{"formula": "RhSb on InAlAs2(001)", "xc": "r²SCAN", "interfacial energy per unit area (γ_int) [J m⁻²]": 0.86}